DFT-HSE06 predicts that O_i in amorphous InGaZnO4 (at a site where it rests at charge 0 as a peroxide ion, with O bonded to In at 2.22 Å, and O bonded to Ga at 1.92 Å, Ga at 2.08 Å, In at 2.39 Å) (remark: a learned potential made the glass; not checked against measurements, and a related check on crystals missed; the RPA puts such levels lower in energy; one site in one model; includes a lasting rearrangement of the glass) has an E_c − ε(0/−2) of 1.20 eV.